First-principles data

According to HSE06, a zinc substitutional on tin complexed with a nitrogen substitutional on oxygen (Zn_Sn–N_O) in rutile SnO2 (charge -2, spin 1/2, about C2v symmetry, nucleus: Sn with 6 O at 2.02 to 2.07 Å, 4.72 Å from the atom with the most spin) (remark: the isotropic part lacks core polarization) has an isotropic ¹¹⁹Sn hyperfine coupling constant A_iso of 41.5 MHz and an axial component b of the tin-119 hyperfine tensor (A∥ = A_iso + 2b) of 0.85 MHz.